TaZnGe2 (P4/mmm) | DFT-PBEsol | mean density of states in a window of roughly ±0.2 eV centred on E_F 0.433 states/eV per atom | mean carrier speed at the Fermi energy 7.701 10⁵ m/s | isotropically averaged Drude plasma energy 7.227 eV | ħω_p,ab 7.442 eV | c-axis unscreened plasma energy 6.776 eV | (ρλ)_avg over directions 8.604 10⁻¹⁶ Ω m²
CdAlGaSe3Te (P1), +1.5% biaxial strain in the (100) plane | DFT-PBEsol (remark: without LO-TO splitting) | ω_max(Γ) 352 cm-1
LaPtGe₂Si (#107) | r2SCAN+SOC | E_f -0.82 eV/atom
MoAgZn2 (P4/mmm) | DFT-PBEsol | ab-plane ρ × λ 10.47 10⁻¹⁶ Ω m² | c-axis resistivity–mean free path product 13.75 10⁻¹⁶ Ω m²